[r2SCAN+rVV10] low-cristobalite SiO2(101) with 4.9 F per nm², top Si atom (originally bonded to 3 O and 1 F) carrying 1 NH2 (the surface has 1 F fewer), 1.63 nm² surface cell: Bader net atomic charge (NAC) of Si = 3.33 e, sum of the Bader charges of the ligands = -0.77 e, outward relaxation of the Si atom = 0.05 Å, shortest silicon–surface bond length = 1.62 Å, number of surface bonds retained by the Si atom = 3